First-principles data

formula & symmetry & system & functional & remark & result & measured \\
\hline
Sr$_{2}$SbCl & #123 & - & RPBE & - & calculated band gap 0.00 eV & - \\
H$_{2}$CdO$_{2}$ & #164 & under biaxial strain of -1.6% in the (0001) plane & PBEsol+D3(BJ) & - & mean electronic dielectric constant ε$_{∞}$ 3.642; long-wavelength refractive index n$_{∞}$ averaged over polarisation directions 1.908; optical birefringence (extraordinary minus ordinary) -0.200 & unstrained H2CdO2 (P-3m1): refractive index = 1.7 (at 589 nm, least principal value) \\
BaAl$_{2}$HfO$_{6}$ & #121 & - & r2SCAN & - & calculated band gap 3.89 eV & - \\
Li$_{2}$TaNbO$_{6}$ & #148 & under biaxial strain of -1% in the (0001) plane & mBJ & - & effective mass of electrons 0.80 m₀ & - \\
YScInN$_{3}$ & #8 & shear strain of +3% between the [001] and [010] directions & mBJ & - & hole eff. mass (directional harmonic avg.) 0.569 m₀ & - \\
Ga$_{5}$InN$_{6}$ & #156 & under biaxial strain of -1% in the (0001) plane & HSE06@PBE & - & calculated smallest valence-to-conduction band gap at the same k-point 1.923 eV & - \\
Ca$_{3}$In$_{2}$As$_{4}$ & #58 & - & r²SCAN+rVV10 & - & calculated band gap 0.61 eV & - \\
CaAl$_{2}$ & #227 & constrained to the BaAl$_{2}$ lattice & PET-OMat-S (machine-learned potential) & without LO-TO splitting & top zone-centre optical mode 223 1/cm & - \\